Simulation summary

RPBE//rev-vdW-DF2 predicts that HI* dissociation into H* and I* on PF3-covered Rh(111) (PF3 coverage 3.0 nm⁻²) (1.01 nm² of surface per periodic cell) (remark: the saddle is mainly another motion than the bond's breaking; the top lies below the separated reactants or products) has an activation barrier relative to the adsorbed reactant of -0.05 eV and a reverse reaction barrier with respect to separately adsorbed products of 1.72 eV.
rev-vdW-DF2 predicts that the reaction CH3CH2CHC* → CH3CHCHC* + H* on Ir(100) (remark: this method missed its lab check) has an activation barrier relative to the adsorbed reactant of 0.58 eV.